Task: estimate the r²SCAN+rVV10 result for a (001) slab in vacuum with 2 cation layers cleaved from bulk α-PbO₂-type SnO₂ (space group Pbcn) (Miller indices referred to a 4.7 × 5.7 × 5.2 Å cell, clean surface) (remark: not checked against measurements).
Answer: energy of the crystal that it was cut from relative to the bulk rutile (P42/mnm) phase 41.3 meV per cation